Simulation summary

Crystal & Space group & Case & Functional & N(E) within ~0.4 eV of EF [states/eV per atom] \\
\hline
cubic TiW₃ & Fm3̄m, cubic & neutral titanium antisite on the tungsten site (next to 8 W), 32-atom cell & SCAN+rVV10 & 0.891 \\
YRu2 & P63/mmc & - & hybrid DFT (HSE06) & 0.733 \\